Calculated properties

Cu6NbSe8Ta (F-43m), W_Ta defect by r2SCAN with HSE06 band edges (remark: further charges may be stable) => number of unpaired electrons in the +1 charge state 0.00, number of unpaired electrons in the 0 charge state 1